Hf<sub>2</sub>Ir<sub>3</sub>Sc (space group P4/mmm, #123) was studied in DFT (r2SCAN), where its ΔH<sub>f</sub> equals -1.03 eV/atom.

Within DFT-PBEsol, HgGa4Bi4Se (space group R3m) is found to have a ΔH<sub>f</sub> of -0.01 eV/atom.

AgCuSe<sub>6</sub>Sr<sub>2</sub>Y<sub>2</sub> (space group Amm2, #38) was studied in DFT (r2SCAN), where its ΔH<sub>f</sub> equals -1.78 eV/atom.

Cd<sub>4</sub>STe<sub>3</sub> (space group P3m1, #156) was studied in PET-OMat-S (machine-learned potential), where its ΔH<sub>f</sub> equals -0.47 eV/atom.

Al<sub>3</sub>Fe<sub>3</sub>Pt<sub>2</sub>RuTi<sub>3</sub> (space group Imm2, #44) was studied in DFT-PBEsol, where its ΔH<sub>f</sub> equals -0.75 eV/atom.

In<sub>2</sub>P<sub>2</sub>S<sub>2</sub>Se<sub>5</sub>Te (space group P1, #1) was studied in PET-OMAD-S+D3(BJ) (machine-learned potential), where its ΔH<sub>f</sub> equals -0.22 eV/atom.

TaRuFeZn (space group F-43m) was studied in SevenNet-l3i5 (machine-learned potential), where its ΔH<sub>f</sub> equals -0.25 eV/atom.

YAuSi (space group P63mc) was studied in vdW-DF2 (remark: doubtful: it includes the strain energy of another functional's geometry), where its ΔH<sub>f</sub> equals -0.60 eV/atom.

Within DFT-PBEsol, AgAu<sub>2</sub>In (space group P4/mmm, #123) is found to have a ΔH<sub>f</sub> of -0.14 eV/atom.

Within hybrid DFT (HSE06), Ag<sub>3</sub>Cu (space group P4/mmm, #123) (remark: doubtful: it includes the strain energy of another functional's geometry) is found to have a ΔH<sub>f</sub> of 0.05 eV/atom.

BeCd<sub>3</sub>Te<sub>4</sub> (space group I-42m, #121) was studied in hybrid DFT (HSE06), where its ΔH<sub>f</sub> equals -0.55 eV/atom.

Cd3ZnSTe3 (space group P3m1) was studied in PET-MAD-S 1.6+D3(BJ) (machine-learned potential), where its ΔH<sub>f</sub> equals -0.59 eV/atom.

Within DFT-PBEsol, Fr<sub>3</sub>IO (space group P6<sub>3</sub>/mmc, #194) is found to have a ΔH<sub>f</sub> of -1.30 eV/atom.

Ba2SnS3 (space group C2/c) was studied in DFT (r2SCAN), where its ΔH<sub>f</sub> equals -1.77 eV/atom.

Cd<sub>5</sub>S<sub>2</sub>Te<sub>4</sub>Zn (space group P3m1, #156) was studied in r2SCAN+SOC, where its ΔH<sub>f</sub> equals -0.61 eV/atom.

CaO<sub>6</sub>SeSn (space group P312, #149) was studied in PBEsol+D3(BJ), where its ΔH<sub>f</sub> equals -1.56 eV/atom.